Formula; Symmetry; System; Method; D(E) averaged from about 0.2 eV below to about 0.2 eV above E_F [states/eV per atom]
W₂GeSi₃; Amm2; (010) surface, 9.1 Å thick film; DFT-PBEsol; 0.521